Calculated properties

Within GFN1-xTB (tight binding), hexagonal close-packed Ti ((0001) in-plane biaxial strain of +0.5%) (remark: without LO-TO splitting) is found to have a highest Γ-point phonon frequency of 303 1/cm. monoclinic Co2NiCu (Cm, no. 8) was studied in PET-OMat-S (machine-learned potential), where its K0 equals 185 GPa. tetragonal Sr2HfTiO6 (P4/mmm, no. 123) (-1% axial strain in the [100] direction) was studied in DFT (PBEsol), where its V/N equals 12.7 Å3/atom. W3Ru3AlSi2 (P-62m) (at 4 GPa) was studied in DFT (PBE), where its V/N equals 14.3 Å3/atom. zinc-blende ZnS (F-43m, no. 216) was studied in DFT (PBE), where its total-energy difference E − E_P3m1 equals -0.70 meV/atom. Within HSE06 hybrid DFT, cubic diamond (C) ((111) in-plane biaxial strain of +0.75%) is found to have a calculated VBM–CBM gap of 5.31 eV. Measurements on unstrained C (diamond, Fd-3m) find a band gap of 5.5 eV (bulk). tetragonal LaB2 (I4/mmm, no. 139) was studied in PW91, where its electronic density of states near the Fermi level (within about 0.2 eV) equals 0.559 states/eV per atom and its mean carrier speed at the Fermi energy equals 5.225 10⁵ m/s. Within r2SCAN meta-GGA, Pb3Ti2SnO9 (Cm) (+1.5% shear strain between [001] and [010]) is found to have a mean nearest-neighbour distance of 2.026 Å, a shortest Pb–X distance (X in the first shell) of 2.445 Å and a distance from lead to the furthest atom in its first coordination sphere of 3.089 Å.